compound & space group & theory & result \\
\hline
K2ThO3 & C2/m & r2SCAN & mean Bader charge (K) 0.81 e; mean Bader charge (Th) 2.63 e; mean Bader charge (O) -1.42 e \\
AgAu7In2Sn2 & I4/mmm & r2SCAN & mean Bader charge (Ag) 0.27 e; mean Bader charge (Au) -0.44 e; mean Bader charge (In) 0.70 e; mean Bader charge (Sn) 0.71 e \\
HgGaSeBr & P3m1, trigonal & r²SCAN+rVV10 & mean Bader charge (Hg) 0.02 e; mean Bader charge (Ga) 1.15 e; mean Bader charge (Se) -0.70 e; mean Bader charge (Br) -0.47 e \\
KV$_2$IO$_8$ & C2/m, monoclinic & r2SCAN & mean Bader charge (K) 0.91 e; mean Bader charge (V) 2.25 e; mean Bader charge (I) 2.82 e; mean Bader charge (O) -1.03 e \\